Calculated properties

| Compound | Symmetry | Theory | Result |
|---|---|---|---|
| Ag3AuS2 | R32 | DFT (PBEsol) | C13 39.50 GPa; C33 69.99 GPa; C44 1.86 GPa; VRH Poisson's ratio 0.449 |
| tetragonal Ta-Ru-Cd compound Ta3RuCd2 | P4/mmm | PET-OMat-S (machine-learned potential) | lowest Γ-point phonon frequency excluding acoustic modes (imaginary reported as negative) 57.15 1/cm |
| orthorhombic WTiC2 (tungsten titanium carbide) | Amm2 | DFT (PBEsol) | formation energy -0.22 eV/atom |
| tetragonal ScBiV2O8 (scandium bismuth vanadium oxide) | I-4m2 | DFT (PBEsol) | static ε_r 23.4 |